Calculations on the gas-phase reaction Ta(O)Et3 → Ta(O)Et2 + Et with PBE0-D3(BJ) yield a bond dissociation enthalpy at 298 K of 299.3 kJ/mol and a reaction entropy at 298 K and 1 bar of 174 J/(mol K).

With CCSD(T)//PBE0-D3(BJ), we obtain for the gas-phase reaction Ca(EtCp)2 → Ca(EtCp) + EtCp (remark: not checked against measurements) a bond dissociation enthalpy at 298 K of 390.4 kJ/mol.

Calculations on the gas-phase reaction TiF4(NCMe) → TiF4 + MeCN (NCMe: acetonitrile) with CCSD(T)//PBE0-D3(BJ) (remark: not checked against measurements) yield a bond dissociation enthalpy at 298 K of 52.6 kJ/mol.

With ωB97M(2)//PBE0-D3(BJ), we obtain for the gas-phase reaction B(OH)3 → B(OH)2 + OH (remark: not checked against measurements) a bond dissociation enthalpy at 298 K of 615.5 kJ/mol.

Calculations on the gas-phase reaction Sr(iPrCp)2 → Sr(iPrCp) + iPrCp with PBE0-D3(BJ) (remark: not checked against measurements) yield a bond dissociation enthalpy at 298 K of 359.0 kJ/mol and a reaction entropy at 298 K and 1 bar of 206 J/(mol K).

With ωB97M(2)//PBE0-D3(BJ), we obtain for the gas-phase reaction Co(MeCp)(cod) → Co(cod) + MeCp (cod: 1,5-cyclooctadiene) (remark: not checked against measurements; far from the other functionals) a bond dissociation enthalpy at 298 K of 522.4 kJ/mol.

With ωB97M(2)//PBE0-D3(BJ), we obtain for the gas-phase reaction PbCl2 → PbCl + Cl (remark: spin-orbit coupling is treated only roughly) a bond dissociation enthalpy at 298 K of 323.6 kJ/mol.

Calculations on the gas-phase reaction Sb(SiH3)3 → Sb(SiH3)2 + SiH3 with ωB97M(2)//PBE0-D3(BJ) yield a bond dissociation enthalpy at 298 K of 255.6 kJ/mol.